First-principles data

An In atom (neighbours O at 2.08, 2.15, 2.21, 2.21 and 2.26 Å; nearest metal Zn at 3.33 Å; 5.16 Å from the defect) at an O vacancy (charge +1; the missing O was bonded to 2 In, 1 Ga and 1 Zn; nearest metals Ga at 2.0 Å, Zn at 2.5 Å, In at 2.7 Å, In at 3.1 Å and In at 3.6 Å) in amorphous InGaZnO_x (In/Ga/Zn molar ratio 3/2/1) was studied in r2SCAN (remark: a learned potential made the glass; it may ionize in a larger cell; this form is never the stable one in HSE06), where its net s spin on the atom (in its PAW sphere) equals 0.011 electrons, its net p spin on the atom (in its PAW sphere) equals 0.004 electrons and its net d spin on the atom (in its PAW sphere) equals 0.001 electrons.

An O atom (neighbours Ga at 1.85 Å (which has 3 O), Zn at 2.00 Å (4 O), Zn at 2.12 Å (5 O), In at 2.26 Å (6 O); 3.03 Å from the defect) at an O vacancy (charge +1; the missing O was bonded to 2 In, 1 Ga and 1 Zn; nearest metals Ga at 1.9 Å, In at 2.1 Å, Zn at 2.5 Å, In at 2.7 Å and Ga at 3.0 Å) in amorphous In-Ga-Zn oxide (In:Ga:Zn = 1:1:2) was studied in HSE06 on r2SCAN geometries (remark: a learned potential made the glass; this form is never the stable one in HSE06), where its net s spin on the atom (in its PAW sphere) equals 0.005 electrons and its net p spin on the atom (in its PAW sphere) equals 0.039 electrons.